Calculated properties

We ran DFT (PBEsol) on a neutral In vacancy (site 2 of 4) in In4Ga3P6As (space group Cm) (28-atom cell, from the pure elements) and found that its formation energy is 4.0 eV.
When Ti_{i}^0 in omega-phase Ti (36-atom cell, from the pure elements) is calculated with PET-OMat-S (machine-learned potential), the formation energy is 4.0 eV.
We ran PBEsol+D3 on a neutral K vacancy (10-fold site) in K4ZnP2 (space group R-3m) (28-atom cell, from the pure elements) (remark: doubtful: it includes the strain energy of another functional's geometry) and found that its formation energy is 2.1 eV.
We ran PET-OMat-S (machine-learned potential) on a neutral Al vacancy (next to 1 As and 3 Sb) in Al3PAsSb (space group P3m1) (24-atom cell, from the pure elements) and found that its formation energy is 2.0 eV.
We ran DFT (PBE) on a neutral In-on-Ga antisite (site 2 of 4) in InGa4As5 (space group Cm) (30-atom cell, from the pure elements) (remark: doubtful) and found that its formation energy is 0.3 eV.
We ran PET-OMAD-S (machine-learned potential) on Zr_{Ti}^0 in Pb3ZrTi2O9 (space group Cmm2, orthorhombic) (30-atom cell, from the pure elements) and found that its formation energy is -0.5 eV.
We ran DFT (PBE) on Va_{N}^0 in GaAlNP (space group Pmm2, orthorhombic) (32-atom cell, from the pure elements) and found that its formation energy is 2.4 eV.
When H_{i}^0 in VNbO4 (space group P-421m, tetragonal) (24-atom cell, from the pure elements) is calculated with DFT (PBEsol), the formation energy is 0.4 eV.
We ran r2SCAN meta-GGA on Va_{P}^0 (site 2 of 4) in In5P4As (space group Cm, monoclinic) (30-atom cell, from the pure elements) and found that its formation energy is 3.0 eV.
We ran DFT (PBEsol) on Va_{Fe}^0 in CuFeSe2 (space group P-42m, tetragonal) (32-atom cell, from the pure elements) and found that its formation energy is 1.3 eV.
We ran RPBE on a neutral Hf vacancy in monoclinic HfO2 (space group P21/c) (24-atom cell, O-rich) (remark: doubtful: it includes the strain energy of another functional's geometry) and found that its formation energy is 5.6 eV.
When Mo_{Si}^0 in A15 Mo3Si (32-atom cell, Si-rich) is calculated with PET-OMAD-S (machine-learned potential), the formation energy is 2.6 eV.